Calculated properties

Compound; Space group; System; Theory; Remark; Result
ordered PbHf0.5Ti0.5O3; P4mm, No. 99; -0.75% biaxial strain in the (100) plane; PBEsol+U; -; average volume per atom 13 A^3/atom
TiV; Cmmm, No. 65; -; SevenNet-l3i5 (machine-learned potential); without LO-TO splitting; highest phonon wavenumber at q = 0 (without LO–TO splitting) 237 1/cm